crystal & symmetry & case & theory & remark & result \\
\hline
monoclinic RuIr$_3$ & C2/m, no. 12 & neutral Ru-on-Ir antisite defect (site 3 of 3), 32-atom cell & r2SCAN & - & density of states within about 0.4 eV of the Fermi level 0.878 states/eV per atom \\
tetragonal Sc$_2$In$_3$(100) surface & P4/m, no. 83 & 3.5 Å film & HISS & doubtful: it includes the strain energy of another functional's geometry & surface energy 1.15 J/m2 \\
monoclinic NiCu$_5$Al$_4$ & Cm, no. 8 & - & PET-OMat-S (machine-learned potential) & without LO-TO splitting & highest zone-center phonon frequency 382 cm-1 \\
trigonal SnNb$_2$MoS$_8$ & P3m1, no. 156 & - & r²SCAN+rVV10 & - & spin polarisation near the Fermi level -38.62 %; largest spin moment on one atom 0.477 μB \\
rhombohedral CoCu & R$\bar{3}$m, no. 166 & - & SevenNet-0 (machine-learned potential) & - & elastic constant C44 15.38 GPa; Poisson's ratio (Hill average) 0.409 \\
trigonal Ca$_2$Pd & P31m, no. 157 & Ni-for-Pd substitution (site 2 of 2), 1 in 9 & r2SCAN & - & density of states within about 0.4 eV of the Fermi level 0.471 states/eV per atom \\
hexagonal NbCrSi(10$\bar{1}$0) surface & P$\bar{6}$2m, no. 189 & 5.7 Å film & PBEsol & - & surface energy 3.14 J/m2 \\
Sc2CS & P63/mmc & (11-20) surface, 8.5 Å film & r²SCAN+rVV10 & - & electron affinity 3.73 eV \\
gamma-manganese dioxide(001) surface & C2/m, no. 12 & 15.0 Å film & r2SCAN & not the ground state & ionization energy 7.33 eV \\
ZrTiN & Pmmn & C substituting for N, 1 in 8 & r2SCAN & - & density of states within about 0.4 eV of the Fermi level 0.657 states/eV per atom \\
Ta3As & P1 & neutral As vacancy, 32-atom cell, As-rich & HSE06 & doubtful: it includes the strain energy of another functional's geometry & formation energy 3.80 eV \\
orthorhombic Zr$_2$CoNiPd$_2$Ge$_3$ & Amm2, no. 38 & - & PET-OMat-S (machine-learned potential) & - & formation energy -0.57 eV/atom \\
orthorhombic germanium disulfide (GeS$_2$) & Fdd2, no. 43 & (010) face, 20.7 Å film & PBEsol & - & surface energy 0.26 J/m2 \\
MoSi2-type Ti$_2$Pd & I4/mmm, no. 139 & Mn-for-Ti substitution, 1 in 18 & r2SCAN & doubtful & net spin moment of the cell 2.3 μB \\
Zr5Pb3Sb & P63/mcm & neutral Zr vacancy (7-fold site), 36-atom cell & PBEsol & - & density of states within about 0.4 eV of the Fermi level 0.604 states/eV per atom \\
orthorhombic Co$_3$Ni(100) surface & Pmmn, no. 59 & 7.9 Å film & r2SCAN & - & work function 4.92 eV \\